{"compound": "trigonal CsAgAl2Br8", "space_group": "P-3", "method": "r2SCAN+rVV10", "in-plane (ab) electron effective mass [mₑ]": 0.38, "electron effective mass along c [mₑ]": 0.37}
{"compound": "γ-BiB3O6", "space_group": "P21/c", "method": "r²SCAN", "electron effective mass along the b axis [mₑ]": 2.2, "[101]-direction electron mass [mₑ]": 2.5, "electron effective mass at 28° from [10−1] [mₑ]": 5.5}
{"compound": "monoclinic Ag2CuF4", "space_group": "C2/m", "method": "r²SCAN", "effective electron mass at 31° to the ab-plane normal [mₑ]": 0.40, "electron effective mass at 10° from [10−1] [mₑ]": 0.48, "electron effective mass along the b axis [mₑ]": 0.69}
{"compound": "rhombohedral CrSiS3", "space_group": "R-3", "method": "r2SCAN+rVV10", "in-plane (ab) electron effective mass [mₑ]": 1.1, "electron effective mass along c [mₑ]": 4.9}
{"compound": "KCaVO4", "space_group": "Cmcm", "method": "r²SCAN", "electron effective mass along the a axis [mₑ]": 1.4, "electron effective mass along the b axis [mₑ]": 1.7, "electron effective mass along c [mₑ]": 4.7}
{"compound": "monoclinic La2Bi2O7", "space_group": "P2_1", "method": "r²SCAN", "electron effective mass along the a axis [mₑ]": 1.0, "electron effective mass along the b axis [mₑ]": 1.8, "m_e* (⊥ ab) [mₑ]": 11}
{"compound": "monoclinic C18H13Br2Cl", "space_group": "C2", "method": "r2SCAN+rVV10", "electron effective mass along the b axis [mₑ]": 2.4, "electron effective mass along c [mₑ]": 20}
{"compound": "orthorhombic CoCr2SeS3", "space_group": "Imm2", "method": "r²SCAN", "electron effective mass along the a axis [mₑ]": 2.4, "electron effective mass along the b axis [mₑ]": 2.5, "electron effective mass along c [mₑ]": 2.8}
{"compound": "trigonal DyCrTeO6", "space_group": "P-31c", "method": "r2SCAN+U", "in-plane (ab) electron effective mass [mₑ]": 0.86, "electron effective mass along c [mₑ]": 1.1}
{"compound": "BaGeO3", "space_group": "C2/c", "method": "r²SCAN", "effective electron mass at 20° to the ab-plane normal [mₑ]": 0.46, "m_e* perpendicular to that axis [mₑ]": 0.44}
{"compound": "C15H11NO2", "space_group": "P21", "method": "r2SCAN+rVV10", "electron effective mass along the a axis [mₑ]": 2.8, "electron effective mass along the b axis [mₑ]": 3.6}
{"compound": "tetragonal Rb4Cd3Br10", "space_group": "I4/mmm", "method": "r2SCAN+rVV10", "in-plane (ab) electron effective mass [mₑ]": 0.26, "electron effective mass along c [mₑ]": 2.4}
{"compound": "tetragonal K2LiSbS4", "space_group": "I-42m", "method": "r2SCAN+rVV10", "in-plane (ab) electron effective mass [mₑ]": 1.4, "electron effective mass along c [mₑ]": 4.9}
{"compound": "MgZnMnSiO6", "space_group": "Cmce", "method": "r2SCAN+U", "electron effective mass along the a axis [mₑ]": 0.99, "electron effective mass along the b axis [mₑ]": 6.6, "electron effective mass along c [mₑ]": 10}
{"compound": "Zn3In2F8", "space_group": "C2/m", "method": "r2SCAN+rVV10", "electron effective mass at 3° from the c axis [mₑ]": 0.63, "electron effective mass at 3° from the normal to the bc plane [mₑ]": 0.80, "electron effective mass along the b axis [mₑ]": 0.92}
{"compound": "trigonal Zn2GeF6", "space_group": "P-31m", "method": "r²SCAN", "in-plane (ab) electron effective mass [mₑ]": 0.64, "electron effective mass along c [mₑ]": 0.73}
{"compound": "triclinic KScGe2Cl8", "space_group": "P-1", "method": "r2SCAN+rVV10", "electron effective mass at 11° from [1−1−1] [mₑ]": 1.3, "electron effective mass at 22° from [111] [mₑ]": 3.7, "electron effective mass at 10° from [01−1] [mₑ]": 32}
{"compound": "Li2OsO5", "space_group": "Cc", "method": "r²SCAN", "effective mass of electrons at an angle of 8° to the crystallographic a axis [mₑ]": 4.0, "electron effective mass along the b axis [mₑ]": 10, "effective electron mass at 8° to the ab-plane normal [mₑ]": 33}
{"compound": "RbRa2IO6", "space_group": "R-3", "method": "r²SCAN", "in-plane (ab) electron effective mass [mₑ]": 0.47, "electron effective mass along c [mₑ]": 0.49}
{"compound": "monoclinic sodium ditellurite", "space_group": "C2/c", "method": "r²SCAN", "m_e* (⊥ ab) [mₑ]": 0.95, "electron effective mass along the a axis [mₑ]": 1.9, "electron effective mass along the b axis [mₑ]": 4.3}
{"compound": "trigonal HgAs2", "space_group": "P-3m1", "method": "r2SCAN+rVV10", "in-plane (ab) electron effective mass [mₑ]": 0.17, "electron effective mass along c [mₑ]": 0.30}
{"compound": "monoclinic C12H18N4O6", "space_group": "P2_1/c", "method": "r2SCAN+rVV10", "effective electron mass at 2° to the ab-plane normal [mₑ]": 6.0, "electron effective mass along the b axis [mₑ]": 6.5, "effective mass of electrons at an angle of 2° to the crystallographic a axis [mₑ]": 17}
{"compound": "orthorhombic C2H2AgClN2S2", "space_group": "P2_12_12_1", "method": "r2SCAN+rVV10", "electron effective mass along the b axis [mₑ]": 1.5, "electron effective mass along the a axis [mₑ]": 5.0}
{"compound": "monoclinic LiY2IrO6", "space_group": "P2_1/c", "method": "r²SCAN", "effective electron mass at 7° to the ab-plane normal [mₑ]": 3.1, "effective mass of electrons at an angle of 7° to the crystallographic a axis [mₑ]": 12, "electron effective mass along the b axis [mₑ]": 23}